First-principles data

| Compound | Space group | Functional | Remark | Maximum zone-center phonon frequency (no LO-TO splitting) [cm-1] |
|---|---|---|---|---|
| Cd6S2Te3Se | Cm | PET-MAD-S 1.6 (machine-learned potential) | without LO-TO splitting | 261 |